First-principles data

W_Ti at the coincidence-site interface between C54 TiSi2(001) and bcc-Ta(110), one solute atom per 1.18 nm², matched at 6:15 surface cells, rotated by 10.7°, Ta strained by 1.6% and 0.2%, with a the shortest axis and c the longest; r²SCAN (remark: not checked against measurements; an idealized interface, with no sites tried inside the Ta); segregation energy from a substitutional site in bulk TiSi2 (negative if bound) (most stable site) -0.07 eV
Ti-site Zn at the (113) twin boundary in the C54 phase of TiSi2, one solute atom per 0.72 nm², with a the shortest axis and c the longest; RPBE (remark: not checked against measurements); segregation energy from a substitutional site in bulk TiSi2 (negative if bound) (most stable site) -1.53 eV
titanium substituted on a Si site at the CSL interface between C54-type TiSi2(001) and N-terminated wurtzite AlN(000-1), substituting for Si 1.1 Å from the interface plane, one antisite atom per 0.79 nm², matched at 4:9 surface cells, rotated by 0.1°, AlN strained by 2.5% and 1.9%, with a the shortest axis and c the longest; r²SCAN (remark: not checked against measurements; an idealized interface, with no sites tried inside the AlN; the antisite atom relaxes over 1 Å off that site); segregation energy from a substitutional site in bulk TiSi2 (negative if bound) -1.18 eV